r2SCAN+U run on CrO₁₂P₃Ti in P1, #1 finished: electron mass (along c) = 3.5 m_e, electron mass (along [1−10]) = 5.9 m_e, electron mass (at 2° from [11−1]) = 30 m_e
r2SCAN+U run on CsFe(SeO4)2 in P-3m1 finished: electron mass (in the ab plane) = 2.0 m_e
r2SCAN+rVV10 run on LaS₄SiTl in P2₁, #4 finished: electron mass (along b) = 0.80 m_e, electron mass (at 15° from [10−1]) = 0.90 m_e, electron mass (along [101]) = 1.7 m_e
r2SCAN+rVV10 run on LaAu₃(CN)₆·3H₂O in P6₃/mcm, #193 finished: electron mass (in the ab plane) = 0.19 m_e, electron mass (along c) = 12 m_e
r2SCAN+rVV10 run on CsGdCrS3 in Cmcm finished: electron mass (along c) = 1.7 m_e, electron mass (along a) = 1.9 m_e, electron mass (along b) = 4.4 m_e
r2SCAN+rVV10 run on RbBBr4 in Cmcm finished: electron mass (along a) = 0.41 m_e, electron mass (along c) = 1.1 m_e, electron mass (along b) = 1.9 m_e
r2SCAN+rVV10 run on Ta(NH3)3F5 in P21/c finished: electron mass (along b) = 8.7 m_e, electron mass (along c) = 12 m_e
r2SCAN+rVV10 run on C₈H₂₀BNaO₄ in P2₁2₁2, #18 finished: electron mass (along b) = 1.1 m_e, electron mass (along a) = 1.2 m_e, electron mass (along c) = 5.2 m_e
r2SCAN+U run on CuNiF4 in P21/c finished: electron mass (along a) = 4.1 m_e, electron mass (normal to the ab plane) = 16 m_e, electron mass (along b) = 32 m_e
r2SCAN+U run on CaNi₂O₅ in Pmmn, #59 finished: electron mass (along a) = 0.54 m_e, electron mass (along c) = 4.5 m_e, electron mass (along b) = 4.9 m_e
r²SCAN run on Ag₂BaF₈Ir in P2/m, #10 finished: electron mass (at 11° from the normal to the bc plane) = 19 m_e, electron mass (at 11° from c) = 28 m_e
r2SCAN+rVV10 run on F₇SbXe in P2₁/c, #14 finished: electron mass (along b) = 1.9 m_e, electron mass (at 5° from c) = 2.7 m_e, electron mass (at 5° from the normal to the bc plane) = 4.0 m_e
r²SCAN run on Ag₂H₂O₇P₂ in Fddd, #70 finished: electron mass (along a) = 0.48 m_e, electron mass (along c) = 0.51 m_e, electron mass (along b) = 0.53 m_e
r2SCAN+rVV10 run on S₆UZr₂ in P3̄1m, #162 finished: electron mass (in the ab plane) = 6.3 m_e, electron mass (along c) = 34 m_e
r²SCAN run on LaNdCu2O4 in P-3m1 finished: electron mass (in the ab plane) = 0.77 m_e, electron mass (along c) = 1.2 m_e
r2SCAN+rVV10 run on As₄Ga₄HgSe in R3m, #160 finished: electron mass (in the ab plane) = 0.048 m_e, electron mass (along c) = 0.054 m_e
r²SCAN run on Cl₆Li₂Pa in P4₂/mnm, #136 finished: electron mass (in the ab plane) = 11 m_e
r²SCAN run on Ga₂S₃SeZn in P1, #1 finished: electron mass (at 17° from [10−1]) = 0.22 m_e, electron mass (at 23° from [1−10]) = 0.23 m_e, electron mass (at 16° from the normal to the ab plane) = 0.28 m_e
r²SCAN run on LiO₂ in Pbca, #61 finished: electron mass (along c) = 5.3 m_e, electron mass (along a) = 10 m_e, electron mass (along b) = 18 m_e
r2SCAN+rVV10 run on Ag₂CaCl₆K₂ in C2/m, #12 finished: electron mass (at 14° from the normal to the bc plane) = 0.46 m_e, electron mass (along b) = 0.50 m_e, electron mass (at 14° from c) = 0.61 m_e
r2SCAN+rVV10 run on C₆H₁₈Cl₃InO₃S₃ in P1̄, #2 finished: electron mass (at 19° from [1−10]) = 3.6 m_e, electron mass (at 8° from [101]) = 10 m_e, electron mass (at 12° from [11−1]) = 13 m_e
r²SCAN run on CuF₈KNa₂ in P1̄, #2 finished: electron mass (at 8° from b) = 8.4 m_e, electron mass (at 6° from [10−1]) = 18 m_e
r²SCAN run on EuLu₂O₄ in Pnma, #62 finished: electron mass (along b) = 0.42 m_e, electron mass (along c) = 0.86 m_e, electron mass (along a) = 2.3 m_e
r2SCAN+rVV10 run on BrCs₄FO in P2₁/m, #11 finished: electron mass (along b) = 0.41 m_e, electron mass (at 10° from the normal to the bc plane) = 0.45 m_e, electron mass (at 10° from c) = 0.51 m_e